Calculated properties

The reaction [C4H9S]* + Ru(EtCp)2 → EtCp* + [C4H9S]Ru(EtCp) (Ru(EtCp)2 = bis(ethylcyclopentadienyl)ruthenium) at a full inhibitor layer of butanethiol (bound by BuSH + OH* → C4H9S* + H2O; 5.6 per nm²), less one molecule per cell, on Cu2O(100) with 5.6 bridging OH per nm² (a model of copper's native oxide) (1.43 nm² cell, gas at 10 Pa) was studied in transition-state theory on r²SCAN+rVV10 (remark: not checked against measurements; a structure isn't fully relaxed; a surface atom is drawn up, over an unknown barrier; from a constrained structure, not a true saddle; the final products' energy is unknown; with estimated vibrations), where its log10 of net reaction events per site per second at 150 °C, disregarding competing reactions equals -51.2, its log10 of net reaction events per site per second at 250 °C, disregarding competing reactions equals -41.5 and its log10 of net reaction events per site per second at 350 °C, disregarding competing reactions equals -34.9.
Within transition-state theory on rev-vdW-DF2//r²SCAN+rVV10, the reaction HfI4 → HfI3* + I* on amorphous Ta2O5 surface bearing 4.7 OH groups per nm² (cell footprint 1.27 nm², gas pressure set to 10 Pa) (remark: this method missed its lab check on sticking probabilities; a lower path may exist; includes a surface proton's move; one patch of a glass that a learned potential made; the product can fall back, so it assumes a further step that takes 1 s; the saddle covers only part of the step; the slab has a lower form; with estimated vibrations) is found to have a log10 of net reaction events per site per second at 150 °C, disregarding competing reactions of -7.3, a log10 of net reaction events per site per second at 250 °C, disregarding competing reactions of -6.2, a log10 of net reaction events per site per second at 350 °C, disregarding competing reactions of -5.4 and a log10 of net reaction events per site per second at 450 °C, disregarding competing reactions of -5.0.
Within transition-state theory on rev-vdW-DF2//r²SCAN+rVV10, the reaction Si2Cl6 → SiCl3* + SiCl3* on bare TiN(100) (1.16 nm² cell, gas at 10 Pa) (remark: this method missed its lab check on sticking probabilities; the adsorbed molecule has a nearly broken bond; the product can fall back, so it assumes a further step that takes 1 s; with estimated vibrations) is found to have a log10 of net reaction events per site per second at 150 °C, disregarding competing reactions of 0.4, a log10 of net reaction events per site per second at 250 °C, disregarding competing reactions of 0.3, a log10 of net reaction events per site per second at 350 °C, disregarding competing reactions of 0.2 and a log10 of net reaction events per site per second at 450 °C, disregarding competing reactions of 0.1.
The reaction N-H* + SiH3(NiPr2) → N-SiH3* + HNiPr2 (SiH3(NiPr2) = (diisopropylamino)silane) on a-Si3N4 slab terminated by NH2 (4.3 nm⁻²) and NH (4.3 nm⁻²) (cell footprint 1.16 nm², gas pressure set to 10 Pa) was studied in transition-state theory on r²SCAN+rVV10 (remark: this method missed its lab check on sticking probabilities; a lower path may exist; its edge-sharing tetrahedra may be unusually reactive; one patch of a glass that a learned potential made; the slab has a lower form), where its log10 of net reaction events per site per second at 150 °C, disregarding competing reactions equals -8.3, its log10 of net reaction events per site per second at 250 °C, disregarding competing reactions equals -7.1, its log10 of net reaction events per site per second at 350 °C, disregarding competing reactions equals -6.3 and its log10 of net reaction events per site per second at 450 °C, disregarding competing reactions equals -5.8.
Within transition-state theory on optB88-vdW//r²SCAN+rVV10, the reaction Hf(NEtMe)4 → Hf(NEtMe)3* + NEtMe* (Hf(NEtMe)4 = tetrakis(ethylmethylamido)hafnium) at a full inhibitor layer of butanal (bound by butanal → C4H7O* + ½ H2; 4.0 per nm²) on clean W(110) surface (cell footprint 1.48 nm², gas pressure set to 10 Pa) (remark: not checked against measurements; from a constrained structure, not a true saddle; the final products' energy is unknown; the inhibitors move aside, over an unknown barrier; with estimated vibrations) is found to have a log10 of net reaction events per site per second at 150 °C, disregarding competing reactions of -46.8, a log10 of net reaction events per site per second at 250 °C, disregarding competing reactions of -39.2 and a log10 of net reaction events per site per second at 350 °C, disregarding competing reactions of -34.0.
The reaction Ru(PhEt)(Et-chd) → Ru(PhEt)* + Et-chd (Ru(PhEt)(Et-chd) = (1-ethyl-1,4-cyclohexadiene)(ethylbenzene)ruthenium) on amorphous HfO2 with 6.7 OH per nm² (1.19 nm² cell, gas at 10 Pa) was studied in transition-state theory on rev-vdW-DF2//r²SCAN+rVV10 (remark: this method missed its lab check on sticking probabilities; a higher saddle may lie on the way; a lower path may exist; a structure isn't fully relaxed; crowded by its periodic images; one patch of a glass that a learned potential made; the saddle may be that of another motion; with estimated vibrations), where its log10 of net reaction events per site per second at 150 °C, disregarding competing reactions equals -22.2, its log10 of net reaction events per site per second at 250 °C, disregarding competing reactions equals -18.5, its log10 of net reaction events per site per second at 350 °C, disregarding competing reactions equals -16.0 and its log10 of net reaction events per site per second at 450 °C, disregarding competing reactions equals -14.1.
Within transition-state theory on optB88-vdW//r²SCAN+rVV10, the reaction O-H* + Mo(NMe2)4 → O-Mo(NMe2)3* + HNMe2 (Mo(NMe2)4 = tetrakis(dimethylamido)molybdenum) on Co native oxide surface model: wurtzite CoO(0001), 5.7 OH/nm², all bridging (cell footprint 1.40 nm², gas pressure set to 10 Pa) (remark: r2SCAN+rVV10 missed its lab check on sticking probabilities; a spin crossing wasn't calculated; an electron probably moves on adsorption; includes a rearrangement of the surface; its electronic state is in doubt; this method nearly closes the oxide's gap) is found to have a log10 of net reaction events per site per second at 150 °C, disregarding competing reactions of 2.2, a log10 of net reaction events per site per second at 250 °C, disregarding competing reactions of 3.9, a log10 of net reaction events per site per second at 350 °C, disregarding competing reactions of 4.1 and a log10 of net reaction events per site per second at 450 °C, disregarding competing reactions of 4.1.
The reaction OH* + OctSH → C8H17S* + H2O (OctSH = 1-octanethiol) on methylated amorphous SiO2 (a model of SiOCH), with 2.8 Si-CH3 and 1.4 OH per nm² (2.90 nm² cell, gas at 10 Pa) was studied in transition-state theory on ωB97M-V//r²SCAN+rVV10 (remark: r2SCAN+rVV10 missed its lab check on sticking probabilities; one patch of a glass that a learned potential made; the slab may have a lower form), where its log10 of net reaction events per site per second at 150 °C, disregarding competing reactions equals -12.8, its log10 of net reaction events per site per second at 250 °C, disregarding competing reactions equals -11.0, its log10 of net reaction events per site per second at 350 °C, disregarding competing reactions equals -9.8 and its log10 of net reaction events per site per second at 450 °C, disregarding competing reactions equals -8.9.